DFT results

Q: What does r2SCAN+U give for Sr2FePdO6 (R-3)?
A: The net magnetization is 0.10 μB/atom.

Task: estimate the r2SCAN result for Ba2IrO3 (Immm).
Answer: imaginary part of the interband dielectric function at 0.5 eV 0.33, imaginary part of the interband dielectric function at 0.75 eV 0.08, imaginary part of the interband dielectric function at 1 eV 0.28, imaginary part of the interband dielectric function at 1.25 eV 0.54, imaginary part of the interband dielectric function at 1.5 eV 0.67 and imaginary part of the interband dielectric function at 2 eV 1.5

Task: estimate the r2SCAN result for ZrRhPdAl (I-4m2).
Answer: aluminum 3p occupation number per atom 2.3 and aluminum 3p band centre (filled states only, Fermi level at zero) -3.39 eV

Q: What does r2SCAN give for Na2DyPuO6 (R3)?
A: The enthalpy of formation is -2.68 eV atom⁻¹.